HSE06 run on ZnMnN (space group R3m) finished: calculated band gap = 0.00 eV